When HfZr3O8 (space group Pmm2, No. 25) (-2.4% strain applied along the [010] axis) is calculated with DFT (PBEsol), the longest O bond length in the first coordination shell is 2.600 Å and the mean lateral strain ε_lat is 0.859 %.
When Cd6SSe5 (space group P3m1) is calculated with DFT (PBEsol), the bulk modulus is 53 GPa.
When PbSi5C6 (space group P3m1, No. 156) is calculated with HSE06@PBE, the computed smallest valence-to-conduction band gap at the same k-point is 1.756 eV.
When CsRbAu2 (space group Fm-3m, No. 225) is calculated with HSEsol, the computed smallest valence-to-conduction band gap at the same k-point is 2.017 eV.
We ran DFT (PBEsol) on CoNi3Si8 (space group P4/mmm, No. 123) and found that its formation energy per atom is -0.51 eV per atom.
We ran rVV10 on WReS3Te (space group P2_1/m, No. 11) and found that its computed E_g is 0.00 eV.
We ran PW91 on cubic LaCoO3 (space group Pm-3m, No. 221) and found that its average DOS within approximately ±0.2 eV of the Fermi level is 0.830 states/eV per atom and its degree of spin polarisation around E_F is -79.21 %.
When GeSiAs2O (space group Cc, No. 9) (-3.6% biaxial (100) strain at constant perpendicular cell length) is calculated with HSE06@PBE, the computed E_g is 0.99 eV.
We ran MACE-MPA-0 (machine-learned potential) on ScCuCr2S4 (space group P4/mmm, No. 123) and found that its formation energy per atom is -0.53 eV per atom.
When cubic SrTiO3 (space group Pm-3m, No. 221) (starting from the Pm-3m structure) is calculated with GW (G0W0 from LDA), the computed E_g is 3.38 eV. When it is measured, the band gap is 3.2 eV (298 K).
We ran DFT (PBE) on LiNi6P4 (space group P-6m2, No. 187) and found that its average DOS within approximately ±0.4 eV of the Fermi level is 0.527 states/eV per atom.
We ran DFT (PBEsol) on a sheet of Hf3S4Se2 (strained +0.75% along both in-plane axes) and found that its electron affinity is 5.02 eV.
We ran DFT (PBEsol) on LiAsCr4O8 (space group I-4m2) (+0.5% biaxial strain in the (001) plane) and found that its volume per atom is 10.4 A^3/atom.
When ScYN2 (space group P4/mmm) is calculated with DFT-LDA, the elastic modulus C44 is 146.8 GPa.
We ran RPBE on PbSi5Ge6 (space group P3m1, No. 156) (+1% strain applied along the [0001] axis) and found that its volume per atom is 24.8 A^3/atom.
When SnPbSi4Ge6 (space group Pm) (-3% biaxial strain in the (010) plane) is calculated with r2SCAN meta-GGA, the volume per atom is 22.9 A^3/atom.